DFT results

- NbSi2 (space group P6222), dissolved Os, rich limits set by the pure elements or spontaneous vacancies, ignoring other compounds: PBEsol on r²SCAN geometries (remark: the same calculation in r2SCAN missed its lab check; this route is in doubt) equilibrium activation energy of diffusion by Nb vacancies, from its most stable site (Nb-rich) 8.67 eV, equilibrium activation energy of diffusion by Nb vacancies, from its most stable site (Si-rich) 6.69 eV
- tetragonal Nb₄N₃ (space group No. 139), rhenium impurity atoms dissolved, Δμi ≤ 0 and vacancy E_f ≥ 0 as the only bounds on the rich limits, no limits from other compounds: optB86b-vdW on r²SCAN geometries (remark: the same calculation in r2SCAN missed its lab check) equilibrium activation energy of diffusion by Nb vacancies, from its most stable site (Nb-rich) 5.47 eV, equilibrium activation energy of diffusion by Nb vacancies, from its most stable site (N-rich) 3.46 eV